formula & symmetry & case & theory & remark & density of states N(E) averaged over approximately E$_{F}$ ± 0.4 eV [states/eV per atom] \\
\hline
Mg3Y3Ag2Zn & P31m & - & optPBE-vdW & - & 0.798 \\
Au1 Ba4 Ga1 & P4/mmm & - & r2SCAN & - & 0.943 \\
Pd2 Sc1 Ti1 & P4/mmm & neutral Ti$_{Sc}$ defect, 32-atom simulation cell & r2SCAN & - & 1.084 \\
B1 Ru2 Si2 Y2 & C2/m & Cl$_{B}$ defect, 1/4 substitution & r2SCAN & - & 0.442 \\
Hf1 Sb1 Sc1 & P4/nmm & Ge$_{Sb}$ defect, 1/8 substitution & r2SCAN & - & 0.728 \\
Ge2 Hf1 Nb1 Ni1 & C2/m & Al$_{Ni}$ defect, 1/6 substitution & HSE06 & - & 0.317 \\
C1 N6 Nb1 W6 & P3m1 & As$_{N}$ defect (site 4 of 6), 4.17% As-doped & r2SCAN+rVV10 & doubtful: the cells may differ in a second way, such as a distortion that only some of them made, so their differences needn't come from the stated change & 0.369 \\
Nb1 Rh1 Si1 & Pnma & Co$_{Rh}$ defect, 1/8 substitution & HSE06 & - & 0.245 \\